DFT results

* silanol-terminated SiO₂(101) in the α-cristobalite structure, αOH = 4.9 OH/nm² (single silanols only), reaction O-VCl3* + H2O → O-VCl2(OH)* + HCl (co-reactant's ligand exchange; following O-H* + VCl4 → O-VCl3* + HCl; the grafted V is bonded to one O and one OH of the surface), 1.63 nm² cell: transition-state theory on rev-vdW-DF2//r²SCAN+rVV10 (remark: r2SCAN+rVV10 missed its lab check on barriers; the products lie above the transition state) log10 of the rate of crossing the barrier in s⁻¹ (from the gas at 1 Torr, per free site, 300 °C) 4.6, log10 of the rate of crossing the barrier in s⁻¹ (from the gas at 1 Torr, per free site, 400 °C) 4.2, log10 of the rate constant of crossing the barrier in s⁻¹ (from the adsorbed state, 100 °C) 5.1, log10 of the rate constant of crossing the barrier in s⁻¹ (from the adsorbed state, 200 °C) 6.6, log10 of the rate constant of crossing the barrier in s⁻¹ (from the adsorbed state, 300 °C) 7.6, log10 of the rate constant of crossing the barrier in s⁻¹ (from the adsorbed state, 400 °C) 8.3